DFT results

Formula, Symmetry, Functional, Result
ordered Zr₀.₅Hf₀.₅SeTe, P2/m, rVV10, isotropic shear modulus μ (Hill approximation) 19.20 GPa; Hill-averaged Young's modulus 47.56 GPa; VRH Poisson's ratio 0.238
Ni₇Pt₂Fe₂, C2/m, PET-OMat-S (machine-learned potential), isotropic shear modulus μ (Hill approximation) 77.44 GPa; Hill-averaged Young's modulus 205.3 GPa; VRH Poisson's ratio 0.325; longitudinal sound speed in the polycrystalline material 5.091 km s⁻¹; shear sound speed (polycrystalline) 2.590 km s⁻¹; Debye temperature from elastic wave velocities 378.1 K